According to BLYP, a sheet of In3GaTe4 (+1.5% biaxial strain in its plane) has a calculated minimum direct band gap of 1.129 eV.

According to SCAN, PtTe (space group P4₂/mmc) has an electronic DOS in a window of about ±0.2 eV centered on the Fermi energy of 0.087 states/eV per atom.